Simulation summary

formula & space group & case & functional & result \\
\hline
Ba$_{2}$MgAl$_{7}$ & P-4m2 & v$_{Al}^{0}$ center (site 1 of 5), calculated in a cell of 30 atoms & DFT (PBEsol) & density of states within about 0.4 eV of the Fermi level 0.408 states/eV per atom \\
Sc$_{2}$AgAuSn$_{2}$S$_{8}$ & Imm2 & - & TPSSh & energy of mixing from ScAgSnS4 and ScAuSnS4 in the Imma structure 0.066 meV/atom \\
MnRhAs & P6$_{3}$mc & Rh$_{Mn}^{0}$ center, calculated in a cell of 36 atoms & r2SCAN meta-GGA & mean outward shift of the defect site's first shell of neighbours -0.011 Å; largest shift of a host atom 0.058 Å \\
Mo$_{3}$Ga$_{3}$B & Imm2 & - & r2SCAN meta-GGA & density 8.713 g/cm³; mean distance to the nearest neighbour 2.318 Å; lattice constant a 3.176 Å; lattice constant b 3.889 Å; lattice constant c 15.67 Å; mean distance from B to its 2 nearest neighbours 2.141 Å \\